r²SCAN+rVV10 predicts that AgSbSe₂ [R-3m] has an elongation ratio of the Wulff shape of 1.07, a particle flatness (Wulff model) of 1, a Wulff area fraction of the main facet family of 50 %, a weighted surface energy of the Wulff shape of 0.42 J m⁻², an E_f of a 5 nm nanoparticle of -0.140 eV per atom and a Wulff shape sphericity Ψ of 0.93. DFT (r2SCAN) predicts that Ta₂Si [I4/mcm] has an elongation ratio of the Wulff shape of 1, a particle flatness (Wulff model) of 1.1, a weighted surface energy of the Wulff shape of 2.74 J m⁻², an E_f of a 5 nm nanoparticle of -0.270 eV per atom and a Wulff shape sphericity Ψ of 0.96. r²SCAN+D4 gives GeSb₄Te₄ [P-3m1] an elongation ratio of the Wulff shape of 1, a particle flatness (Wulff model) of 2.54, a Wulff area fraction of the main facet family of 50 %, a weighted surface energy of the Wulff shape of 0.29 J m⁻², an E_f of a 5 nm nanoparticle of 0.018 eV per atom and a Wulff shape sphericity Ψ of 0.79. r²SCAN+rVV10 gives Hf₁₅N₁₆ [P-3m1] an elongation ratio of the Wulff shape of 1.24, a particle flatness (Wulff model) of 1, a Wulff area fraction of the main facet family of 26 %, a weighted surface energy of the Wulff shape of 2.37 J m⁻², an E_f of a 5 nm nanoparticle of -1.737 eV per atom and a Wulff shape sphericity Ψ of 0.94. DFT (r2SCAN) gives LaLuO₂ [R-3m] an elongation ratio of the Wulff shape of 1, a particle flatness (Wulff model) of 1, a weighted surface energy of the Wulff shape of 1.10 J m⁻², an E_f of a 5 nm nanoparticle of -2.985 eV per atom and a Wulff shape sphericity Ψ of 0.91. DFT (r2SCAN) gives MnFe₃Ga₂ [C2/c] an elongation ratio of the Wulff shape of 1.03, a particle flatness (Wulff model) of 1.14, a Wulff area fraction of the main facet family of 26 %, a weighted surface energy of the Wulff shape of 1.69 J m⁻², an E_f of a 5 nm nanoparticle of 0.082 eV per atom and a Wulff shape sphericity Ψ of 0.94. DFT (r2SCAN) gives Sc₂SbSe [Pbam] an elongation ratio of the Wulff shape of 1.08, a particle flatness (Wulff model) of 1.09, a Wulff area fraction of the main facet family of 40 %, a weighted surface energy of the Wulff shape of 0.92 J m⁻², an E_f of a 5 nm nanoparticle of -1.336 eV per atom and a Wulff shape sphericity Ψ of 0.95. DFT (r2SCAN) gives α-TiO [C2/m] an elongation ratio of the Wulff shape of 1.03, a particle flatness (Wulff model) of 1.01, a Wulff area fraction of the main facet family of 26 %, a weighted surface energy of the Wulff shape of 1.46 J m⁻² and an E_f of a 5 nm nanoparticle of -2.613 eV per atom.